SnTiCo₂Cu₂Se₈ in C2/m, #12 was studied in DFT-LDA (remark: doubtful: it includes the strain energy of another functional's geometry), where its ΔE_mix vs. Imma CuCoSnSe₄ and Imma CuCoTiSe₄ equals 10.98 meV atom⁻¹.